Calculated properties

According to vdW-DF-cx, N2 Sc1 Ti1 (P4/mmm) (remark: doubtful: it includes the strain energy of another functional's geometry) has a mixing enthalpy with respect to Fm$\bar{3}$m ScN and Fm$\bar{3}$m TiN of 24.28 meV/atom.